Simulation summary

compound  space group  theory  result
rhombohedral LuOF  R-3m  DFT-HSE06  hole mass (harmonic mean over directions) 3.181 m_e
Al2Te5  I4/m  mTASK  mean electron mass 0.44 m_e